Computed values

Q: What does r2SCAN give for Ta₃Ni₄Si₄ (Immm)?
A: The mean atoms-in-molecules (AIM) charge on Ta is 1.27 e, the mean atoms-in-molecules (AIM) charge on Ni is -0.62 e and the mean atoms-in-molecules (AIM) charge on Si is -0.33 e.

Q: What does r2SCAN give for CoIr₃ (Pmmn)?
A: The ΔEf is 0.04 eV per atom.

Q: What does r2SCAN give for SrPt₂In (R-3m)?
A: The Pt 5d electron count per atom (filled states) is 9.2, the barycentre of the filled part of the Pt 5d band referenced to the Fermi energy is -2.84 eV, the In 5s electron count per atom (filled states) is 1.3, the barycentre of the filled part of the In 5s band referenced to the Fermi energy is -6.22 eV, the In 5p electron count per atom (filled states) is 2.3 and the barycentre of the filled part of the In 5p band referenced to the Fermi energy is -3.20 eV.

Task: estimate the r2SCAN result for Nb₅Mo₄Zn (P4/mmm).
Answer: orbital-resolved DOS at EF for Nb 4d (eV⁻¹ per Nb atom) 0.41, orbital-resolved DOS at EF for Mo 4d (eV⁻¹ per Mo atom) 0.54 and orbital-resolved DOS at EF for Zn 3d (eV⁻¹ per Zn atom) 0.016